{"formula": "GaN (gallium mononitride)", "case": "Sc–Mg defect pair (Sc_Ga–Mg_Ga), charge -1, atom: Mg with 4 N at 2.03 Å, part of the defect", "xc": "r²SCAN ΔSCF", "remark": "such values missed their lab check, which had only other elements; the frozen core may make Mg's shifts 10 to 20% too large", "core-level Mg 2p binding-energy shift (relative to Mg on Ga's site at charge -1) [eV]": 0.01, "initial-state part of the Mg 2p shift (relative to Mg on Ga's site at charge -1) [eV]": 0.04, "final-state (screening) part of the Mg 2p shift (relative to Mg on Ga's site at charge -1) [eV]": -0.03}
{"formula": "bixbyite diindium trioxide", "case": "Sn–Mg defect pair (Sn_In–Mg_In), charge 0, on the In site with 6 O at 2.13 to 2.23 Å and the In site with 6 O at 2.18 Å, atom: Mg with 6 O at 2.07 to 2.30 Å, part of the defect", "xc": "HSE06 ΔSCF on r²SCAN geometries", "remark": "such values missed their lab check, which had only other elements; the frozen core may make Mg's shifts 10 to 20% too large", "core-level Mg 2p binding-energy shift (relative to Mg on In's site at charge -1) [eV]": 0.53}